Calculated properties

ordered SnTe<sub>0.5</sub>S<sub>1.5</sub> (#12), V<sub>S</sub> center, crystallographic position 8j, x/a = 0.22, y/b = 0.25, z/c = 0.67 / r2SCAN+rVV10 with HSE06 band edges (remark: further charges may be stable) / number of unpaired electrons in the +2 charge state 0.00 / number of unpaired electrons in the +1 charge state 1 / number of unpaired electrons in the 0 charge state 0.00
SrMg3SiN4 (I41/a), Sr vacancy / r2SCAN with HSE06 band edges (remark: further charges may be stable) / zero-phonon line for electron capture in charge state -1 2.80 eV / Franck–Condon relaxation energy on electron trapping by the -1 charge state 0.56 eV / mean phonon energy of the q → q − 1 electron-capture transition with q = -1 68 meV / Huang–Rhys factor (lower bound) for electron capture in the -1 charge state 8.3 / classical energy barrier to non-radiative electron capture by the defect in charge state -1 2.22 eV / PL peak position for radiative electron capture by the -1 charge state 2.24 eV
wurtzite ZnO (#186), (Na<sub>Zn</sub>–Zn<sub>i</sub>) defect complex / PBE0 (remark: Na_Zn–Zn_i(+1) has rearranged away from the named sites; a level of Na_Zn may be missing) / pairing energy ((Na<sub>Zn</sub>-Zn<sub>i</sub>)<sup>+</sup> formed from Na<sub>Zn</sub><sup>-</sup> + Zn<sub>i</sub><sup>2+</sup>, positive means attraction) 2.37 eV
C<sub>5</sub>H<sub>4</sub>N<sub>2</sub>O<sub>5</sub>Pb(001) surface (#14), terminated by H (out of PbH<sub>2</sub>O) over H (out of PbH<sub>2</sub>O), O (out of CO<sub>2</sub>N), H (out of CHON), CON (out of CHON), C<sub>3</sub>O, CON (out of CO<sub>2</sub>N), H, PbHO (out of PbH<sub>2</sub>O), PbHO (out of PbH<sub>2</sub>O) and H / r2SCAN+rVV10 / out-of-plane displacement of outer hydrogen atoms (positive away from the slab centre) -0.18 angstrom
C17H15CdNO6 (C2/c), neutral O vacancy, site 8f at 0.03 0.35 0.58, O-rich / r2SCAN+rVV10 / unrelaxed formation energy E<sub>f</sub> 4.59 eV / ΔM<sub>net</sub> 0.0 μB
α-quartz GeO<sub>2</sub>, (F<sub>O</sub>–Si<sub>Ge</sub>) defect complex / HSE06 (remark: F_O–Si_Ge(-1) has rearranged away from the named sites) / net magnetic moment of the defect with charge -1 0 μB
Ni(NO3)2·2H2O (P21/c) / r2SCAN+U+rVV10 / E<sub>exfol</sub> 31.8 meV Å⁻² / per-atom exfoliation energy 51 meV/atom / exfoliation energy without layer relaxation 40.3 meV Å⁻² / depth of the monolayer valence band maximum below the vacuum level 7.34 eV
Si2N2O (Cmc21), C on N's site next to N on O's site / HSE06 / net magnetic moment of the defect with charge +2 0 μB / net magnetic moment of the defect with charge +1 1 μB / net magnetic moment of the defect with charge 0 0 μB / net magnetic moment of the defect with charge -1 1 μB / net magnetic moment of the defect with charge -2 0 μB
SrSiN2 (P21/c), Sr vacancy, in the growth that favours it most / r2SCAN with HSE06 band edges / defect formation enthalpy with the Fermi energy at midgap 1.62 eV
NaCl-type ErP(111) surface, terminated by half a layer of Er over P / r2SCAN / out-of-plane displacement of outer erbium atoms (positive away from the slab centre) -0.42 angstrom
InSb<sub>2</sub>S<sub>4</sub>Cl (#12), Sb<sub>In</sub> center / HSE06 (remark: further charges may be stable) / (2+/0) charge transition level above the VBM 0.62 eV / (2+/0) charge transition level below the CBM 1.58 eV
bixbyite In<sub>2</sub>O<sub>3</sub> (#206), (Zr<sub>In</sub>–H<sub>i</sub>) defect complex / PBE0 / pairing energy ((Zr<sub>In</sub>-H<sub>i</sub>)<sup>2+</sup> formed from Zr<sub>In</sub><sup>+</sup> + H<sub>i</sub><sup>+</sup>, positive means attraction) -0.32 eV
ordered Hf<sub>0.5</sub>Zr<sub>0.5</sub>O<sub>2</sub> (#7), (C<sub>O</sub>–La<sub>Zr</sub>) defect complex, ordered alloy structure / HSE06 (remark: the host may rearrange around C_O–La_Zr(+3)) / net magnetic moment of the defect with charge +3 0 μB
zircon-type HfSiO<sub>4</sub>, (P<sub>Si</sub>–V<sub>O</sub>) defect complex / HSE06 / (3+/+) charge transition level above the VBM 2.35 eV / (3+/+) charge transition level below the CBM 4.89 eV / (+/-) charge transition level above the VBM 5.75 eV / (+/-) charge transition level below the CBM 1.49 eV / (-/3-) charge transition level above the VBM 5.89 eV / (-/3-) charge transition level below the CBM 1.35 eV
periclase (MgO), (Ti<sub>Mg</sub>–V<sub>Mg</sub>) defect complex / HSE06 / (2+/+) charge transition level above the VBM 0.06 eV / (2+/+) charge transition level below the CBM 6.48 eV / (+/0) charge transition level above the VBM 0.43 eV / (+/0) charge transition level below the CBM 6.11 eV / (0/-) charge transition level above the VBM 3.98 eV / (0/-) charge transition level below the CBM 2.56 eV
ordered Cd<sub>0.125</sub>Zn<sub>0.875</sub>Se (#216), Zn<sub>i</sub> center, Δμ at the growth limit of lowest defect ΔH<sub>f</sub> / r2SCAN with HSE06 band edges (remark: further charges may be stable) / defect formation enthalpy with the Fermi energy at midgap 1.40 eV
ordered SrTe<sub>0.75</sub>Se<sub>0.25</sub>(121) surface (#13), terminated by Sr<sub>4</sub>Te<sub>3</sub>Se over Sr<sub>4</sub>Te<sub>3</sub>Se / r2SCAN+rVV10 / out-of-plane displacement of outer strontium atoms (positive away from the slab centre) -0.09 angstrom / out-of-plane displacement of outer selenium atoms (positive away from the slab centre) -0.10 angstrom / out-of-plane displacement of outer tellurium atoms (positive away from the slab centre) 0.10 angstrom
C49 HfGe<sub>2</sub>, single vanadium impurity atom / r2SCAN (remark: it replaces Hf; with a chemical potential of -1.44 eV for the replaced atom) / solution energy relative to the elemental solute 0.31 eV
ZnGa4As4S (R3m), Li on Zn's site / r2SCAN with HSE06 band edges / (0/-) charge transition level above the VBM 0.04 eV / (0/-) charge transition level below the CBM 1.39 eV
Zr<sub>2</sub>N<sub>2</sub>Se (#194), N<sub>i</sub> center, Δμ at the growth limit of lowest defect ΔH<sub>f</sub> / r2SCAN with HSE06 band edges / defect formation enthalpy with the Fermi energy at midgap 4.43 eV
Ca3(PO4)2 (R-3m), Y on Ca's site, site 3a at 0 0 0, in the growth that favours it most / r2SCAN with HSE06 band edges (remark: further charges may be stable) / formation energy (charge +1, Fermi level at VBM) -3.69 eV
Ba<sub>4</sub>RhSbO<sub>8</sub> (#65), N<sub>O</sub> center, 8o site (0.25, 0, 0.26), at the chemical potential limit giving the defect its lowest formation energy / r2SCAN with HSE06 band edges / formation energy (charge +1, Fermi level at VBM) 1.95 eV / formation energy (charge 0, Fermi level at VBM) 2.93 eV / formation energy (charge -1, Fermi level at VBM) 4.53 eV
Li2CuW2O8 (P-1), (2-10) surface, ending in O (out of CuO4) over Li (out of LiO2), 2 O (out of LiO2), W, CuO3 (out of CuO4) and W / r2SCAN / out-of-plane displacement of outer oxygen atoms (positive away from the slab centre) -0.33 angstrom
BaBPO<sub>5</sub>(11-20) surface (#152), terminated by 2 O over BaP, 2 O and 2 B, from the bulk band edges / r2SCAN / ionization potential 7.01 eV
K<sub>3</sub>AsS<sub>4</sub>(001) surface (#62), terminated by half a layer of S over 2 K, KS, 2 S, As, As, 2 S, KS, 2 K and 2 S / r2SCAN+rVV10 / mean in-plane tensile surface stress 0.3 N/m
Y(NH<sub>3</sub>)(BH<sub>4</sub>)<sub>3</sub> (#36) / r2SCAN+rVV10 / E<sub>exfol</sub> 30.4 meV Å⁻² / per-atom exfoliation energy 45 meV/atom / exfoliation energy without layer relaxation 39.0 meV Å⁻² / ΔV<sub>vac</sub> across the monolayer 4.12 eV
A-type La<sub>2</sub>O<sub>3</sub>, (N<sub>O</sub>–N<sub>O</sub>) defect complex / HSE06 (remark: a level of N_O–N_O may be missing) / metastable (0/-) charge transition level above the VBM 3.28 eV / metastable (0/-) charge transition level below the CBM 2.03 eV / metastable (-/2-) charge transition level above the VBM 2.46 eV / metastable (-/2-) charge transition level below the CBM 2.85 eV
Ni3V2O8 (Cmce), (110) surface, ending in O over half a plane of O and NiVO, from the bulk band edges / r2SCAN+U / electron affinity χ 5.03 eV
In<sub>0.246</sub>Al<sub>0.754</sub>P (#216), random solid solution / HSE06 / calculated band gap 2.28 eV
AgAuF<sub>5</sub> (silver gold fluoride) (#2), (01-1) face, terminated by F over F and AgAuF / r2SCAN / out-of-plane displacement of outer fluorine atoms (positive away from the slab centre) 0.07 angstrom
Nb<sub>2</sub>Ir<sub>2</sub>GaSb (niobium iridium gallium antimonide) (#122), O<sub>Sb</sub> center, Δμ at the growth limit of lowest defect ΔH<sub>f</sub> / r2SCAN with HSE06 band edges (remark: further charges may be stable) / defect formation enthalpy with the Fermi energy at midgap 5.47 eV
o-SiP, V<sub>P</sub> center, 4a position (0, 0.11, 0.35), optimal growth conditions for forming this defect / r2SCAN+rVV10 with HSE06 band edges / defect formation enthalpy with the Fermi energy at midgap 2.31 eV